DFT results

Compound	System	Functional	Remark	Average two-dimensional elastic modulus E2D [N/m]
TiSeTe	sheet	PBEsol	-	23.02
Zr4N4Cl3Br	sheet	PBEsol	-	137.1
Ga2SeS	2D form	WC	-	75.94
ScSnSbTe4	2D form	PBEsol	-	74.23
BP	2D form	MACE-MPA-0+D3(BJ) (machine-learned potential)	-	104.0
MoSe2	2D form	PBEsol	-	113.8
WS2	sheet	rev-vdW-DF2	-	146.7
WSe2	sheet	PET-MAD-S 1.6 (machine-learned potential)	-	108.5
LiO4Br	2D form	SevenNet-0 (machine-learned potential)	-	18.24
MoS2	2D form	Stillinger-Weber (force field)	-	97.70
Bi2STe2	2D form	PBE	-	50.67
Ge2NBr	2D form	PBE	-	53.80
SnCl2	2D form	PBEsol	-	15.76
LuNaAsCl	sheet	PET-MAD-S 1.6+D3(BJ) (machine-learned potential)	-	48.52
WMoS4	sheet	MACE-MPA-0+D3(BJ) (machine-learned potential)	-	154.3
GaTe	sheet	PET-OMAD-S (machine-learned potential)	-	54.19
VS2	2D form	LDA	doubtful	100.7
ZnSnBr6	sheet	PET-OMAD-S+D3(BJ) (machine-learned potential)	-	22.24
GeSc2S4	2D form	LDA	-	131.2
WMoTe4	2D form	r2SCAN	-	86.96
GaS	2D form	PBEsol+D3	-	83.15
NbSe2	sheet	MACE-MPA-0 (machine-learned potential)	-	71.39
Sb	sheet	PBEsol	doubtful: differences from other cells or methods may come from unequal k-meshes, smearings or other settings	40.32
BSb	2D form	PBE	-	87.05
Bi2S3	sheet	PBE+D4	-	69.30
PbTe	2D form	LDA	-	51.20
ZnCl2	sheet	LAK	-	32.63
In2SeS	2D form	WC	-	53.99
FeTaSe4	sheet	PET-OMat-S (machine-learned potential)	-	62.55
WSSe	2D form	revPBE	-	123.3
InSe	2D form	PBEsol	-	50.75
HfSe2	2D form	PET-MAD-S 1.6 (machine-learned potential)	-	62.80